{"compound": "Cd₂PCl", "space_group": "#160", "method": "PBEsol", "lattice constant a [Å]": 4.289, "lattice constant c [Å]": 20.53, "density [g/cm³]": 4.436, "mean distance to the nearest neighbour [Å]": 2.524, "shortest distance from Cl to its first shell of neighbours [Å]": 2.740, "longest distance from Cl to its first shell of neighbours [Å]": 3.034}